Simulation summary

defect chalcopyrite HgAl₂Te₄ was studied in HSE06 with spin-orbit coupling, where its computed bandgap energy equals 1.7 eV.
V₃PS₃ (P6₃/m, #176) (double counting: fixed, kelvin: 600) was studied in PBEsol+DMFT at 600 K with a fixed double counting, where its minimum of the magnetic-ion character at the VBM and at the CBM (DMFT, 0 if gapless or if the gap is set by a wide band) equals 0.0 %.
BaCuFeS3 (Ama2) was studied in r2SCAN meta-GGA, where its volume per atom equals 22 A^3/atom.
Within r2SCAN+U, Mn₃Fe₂GeO₈ (R3m, #160) is found to have a volume per atom of 11 A^3/atom.
Ba₂Mn₂CuAlP₄ (P-4m2, #115) was studied in r2SCAN meta-GGA, where its magnetization M equals 0.0 μB/atom.
Within r2SCAN meta-GGA, Ag₄Ta₃SbO₁₂ (R-3, #148) is found to have a computed bandgap energy of 2.0 eV.
Cs₄SrSn₃Se₉ (R3, #146) was studied in r2SCAN meta-GGA, where its B_0 equals 17 GPa.
Within r2SCAN meta-GGA, LiNbO3-type ZnSnO3 (R3c) is found to have a volume per atom of 11 A^3/atom.